Computed values

r2SCAN+rVV10 gives the band of the O-H stretch of hydrogen-bonded OH bonded to Si (the lower in wavenumber of 2 such; one mode per cell) at the reacting site before the step O-H* + O-Si(nPr)Cl2* → (O)2Si(nPr)Cl* + HCl (earlier: Si(nPr)Cl3 binds at O-H and loses Cl as HCl) on SiO2 (amorphous, surface OH: 4.1 nm⁻²) (A_cell = 1.5 nm²) (remark: one small patch, and a learned potential made the glass) a mean bond length ⟨r⟩ of the stretching bonds of 0.977 Å, a k∥ (Cartesian, interatomic, along the bond) of 41.7 eV/Å² and a dHB(H···O) of 1.69 Å.

rev-vdW-DF2 predicts that the band of the C-H stretch of CH bonded to two C (5 modes per cell) at the reacting site after the step Si-H* + SiPh(OMe)3 → Si-SiPh(OMe)2* + MeOH on H/Si(100)-(2×1) at 1 ML coverage (one H on each dimerized Si) (A_cell = 1.2 nm²) (remark: the product may have lower forms) has a mean bond length ⟨r⟩ of the stretching bonds of 1.094 Å.

rev-vdW-DF2 gives the band of the N-H stretch of weakly hydrogen-bonded NH2 bonded to Hf and Si (mixed with the antisymmetric N-H stretch of hydrogen-bonded NH2 bonded to Hf and Si; the higher in wavenumber of 2 such; one mode per cell) at the reacting site after the step N-H* + HfI4 → N-HfI3* + HI on (0001) surface of β-Si3N4 bearing 6.0 NH2 and 6.0 NH per square nanometer (A_cell = 1.5 nm²) (remark: the product may have lower forms) a mean bond length ⟨r⟩ of the stretching bonds of 1.026 Å.

r2SCAN+rVV10 gives the band of the symmetric C-H stretch of CH3 bonded to C (2 modes per cell) at the reacting site after the step O-AlMe(OiPr)* + H2O → O-Al(OH)(OiPr)* + CH4 (earlier: AlMe2(OiPr) monomer binds at O-H and loses Me as CH4) on InGaZnO4 (amorphous, surface OH: 6.9 nm⁻²) (A_cell = 1.2 nm²) (remark: one small patch, and a learned potential made the glass; the product may have lower forms) a mean bond length ⟨r⟩ of the stretching bonds of 1.094 Å and a k∥ (Cartesian, interatomic, along the bond) of 29.6 eV/Å².